Simulation summary

crystal & space group & method & ρ [g/cm3] & average nearest-neighbor distance ⟨d$_{NN}$⟩ [angstrom] & unit cell dimension a [angstrom] & cell parameter along the c axis [angstrom] & Ge-site bond length averaged over the 6 nearest neighbours [angstrom] \\
\hline
GeP$_{2}$O$_{6}$F$_{2}$ & P-3 & r2SCAN+D3(BJ) & 3.435 & 1.548 & 4.803 & 6.499 & 1.864 \\